DFT results

| crystal | symmetry | case | functional | remark | result |
|---|---|---|---|---|---|
| Pt4GaSn | P4/mmm | Cd substituting for Ga, 1 in 4 | r2SCAN | - | electronic DOS in a window of about ±0.4 eV centered on the Fermi energy 0.342 states/eV per atom |
| Cu<sub>3</sub>AsS<sub>4</sub> | P-43m | neutral zinc interstitial (Zn<sub>i</sub>), 32-atom supercell | BEEF-vdW | doubtful: a label or description may not fit the structure that was computed | electronic DOS in a window of about ±0.4 eV centered on the Fermi energy 0.326 states/eV per atom |
| ordered Zr<sub>0.25</sub>Ti<sub>0.75</sub>N | Cmmm | - | LDA | - | electronic DOS in a window of about ±0.4 eV centered on the Fermi energy 0.391 states/eV per atom |
| In8SeS3 | Cm | - | HSE06 | - | electronic DOS in a window of about ±0.4 eV centered on the Fermi energy 0.187 states/eV per atom; mixing energy relative to In<sub>2</sub>Se and In<sub>2</sub>S in the Cmcm structure 2.789 meV per atom |
| Ba-Au-In-Bi compound BaAu<sub>2</sub>InBi | I-4m2 | - | optPBE-vdW | - | electronic DOS in a window of about ±0.4 eV centered on the Fermi energy 0.508 states/eV per atom |
| Y2ZnAl | P4/mmm | - | r2SCAN | - | electronic DOS in a window of about ±0.4 eV centered on the Fermi energy 0.563 states/eV per atom |
| ordered Ta<sub>1.5</sub>Nb<sub>0.5</sub>V<sub>3</sub>Si<sub>3</sub> | Amm2 | lead replacing vanadium (Pb<sub>V</sub>) (14-fold site), 8.33% Pb-doped | optB88-vdW | - | electronic DOS in a window of about ±0.4 eV centered on the Fermi energy 0.734 states/eV per atom |
| Nb4O5 | P42/nmc | Bi substituting for Nb, 1 in 16 | PBEsol | - | electronic DOS in a window of about ±0.4 eV centered on the Fermi energy 0.375 states/eV per atom |
| tungsten digermanide | I4/mmm | bismuth replacing tungsten (Bi<sub>W</sub>), substituted fraction x = 1/9 | rVV10 | - | electronic DOS in a window of about ±0.4 eV centered on the Fermi energy 0.308 states/eV per atom |
| L12 TiPd<sub>3</sub> | - | tungsten replacing titanium (W<sub>Ti</sub>), substituted fraction x = 1/8 | HSE06 | - | electronic DOS in a window of about ±0.4 eV centered on the Fermi energy 0.672 states/eV per atom |
| B2 cobalt aluminide | Pm-3m | - | HSE06 | - | electronic DOS in a window of about ±0.4 eV centered on the Fermi energy 0.253 states/eV per atom |
| LaCr6S8 | R-3 | P substituting for S (3-fold site), 1 in 16 | r2SCAN | - | electronic DOS in a window of about ±0.4 eV centered on the Fermi energy 0.389 states/eV per atom |
| Co-Rh-Ni-Al compound Co<sub>3</sub>Rh<sub>2</sub>NiAl<sub>6</sub> | Immm | - | LDA | doubtful: the average over energy may be far from the value at the Fermi level itself, and can even change the other way | electronic DOS in a window of about ±0.4 eV centered on the Fermi energy 0.480 states/eV per atom |
| Ti<sub>4</sub>GaSiC<sub>2</sub> | P-6m2 | mercury replacing gallium (Hg<sub>Ga</sub>), substituted fraction x = 1/4 | revTPSS | - | electronic DOS in a window of about ±0.4 eV centered on the Fermi energy 0.387 states/eV per atom |
| tantalum niobium carbide Ta<sub>2</sub>Nb<sub>3</sub>C<sub>4</sub> | C2/m | neutral tantalum-on-niobium antisite defect (Ta<sub>Nb</sub>) (6-fold site), 27-atom supercell | GAM | - | electronic DOS in a window of about ±0.4 eV centered on the Fermi energy 0.333 states/eV per atom |
| Sc-Ru-In compound Sc<sub>4</sub>Ru<sub>3</sub>In | P4/mmm | neutral indium-site vacancy (V<sub>In</sub>), 32-atom supercell | vdW-DF3-opt1 | - | electronic DOS in a window of about ±0.4 eV centered on the Fermi energy 0.578 states/eV per atom |
| ordered Hf<sub>0.5</sub>Ti<sub>1.5</sub>NbC<sub>3</sub> | C2/m | chlorine replacing carbon (Cl<sub>C</sub>) (site 2 of 2), substituted fraction x = 1/18 | r2SCAN | - | electronic DOS in a window of about ±0.4 eV centered on the Fermi energy 0.267 states/eV per atom |
| cubic perovskite BaMoO3 | Pm-3m | Te substituting for Mo, 1 in 8 | HSE06 | - | electronic DOS in a window of about ±0.4 eV centered on the Fermi energy 0.239 states/eV per atom |
| Nb2BAs | P63/mmc | - | r2SCAN | - | electronic DOS in a window of about ±0.4 eV centered on the Fermi energy 0.283 states/eV per atom |
| Ti<sub>8</sub>Al<sub>4</sub>C<sub>3</sub>N | P2/m | neutral aluminum-site vacancy (V<sub>Al</sub>) (site 2 of 2), 32-atom supercell | LDA | - | electronic DOS in a window of about ±0.4 eV centered on the Fermi energy 0.532 states/eV per atom |
| Mg14MnBi | P-6m2 | Cd substituting for Mg (next to 2 Bi and 10 Mg), 1 in 42 | PBEsol | - | electronic DOS in a window of about ±0.4 eV centered on the Fermi energy 0.485 states/eV per atom; spin polarization near E<sub>F</sub> -21.91 %; total magnetization of the cell 10.22 Bohr magnetons; max. atomic spin moment m<sub>s</sub> 3.788 Bohr magnetons |
| titanium tungsten silicide TiW<sub>4</sub>Si<sub>10</sub> | I4/mmm | aluminum replacing silicon (Al<sub>Si</sub>) (site 5 of 5), 5% Al-doped | rVV10+SOC | - | electronic DOS in a window of about ±0.4 eV centered on the Fermi energy 0.253 states/eV per atom |
| ordered Ta<sub>2.5</sub>Nb<sub>1.5</sub>CN | P3m1 | neutral niobium-site vacancy (V<sub>Nb</sub>) (site 2 of 3), 48-atom supercell | r2SCAN+SOC | - | electronic DOS in a window of about ±0.4 eV centered on the Fermi energy 0.381 states/eV per atom |
| Zr5Al3N | P63/mcm | C substituting for N, 1 in 4 | PBEsol | - | electronic DOS in a window of about ±0.4 eV centered on the Fermi energy 0.716 states/eV per atom |